First-principles data

Within DFT-PBEsol, MgMoN2 (P63/mmc) is found to have a theoretical largest gap near E_F of 0.727 eV and a theoretical energy of the lowest unoccupied state relative to the highest occupied state of 0.727 eV.
ScBi4SbTe9 (Cm) was studied in r²SCAN+D3(BJ), where its theoretical largest gap near E_F equals 1.015 eV and its theoretical energy of the lowest unoccupied state relative to the highest occupied state equals 1.015 eV.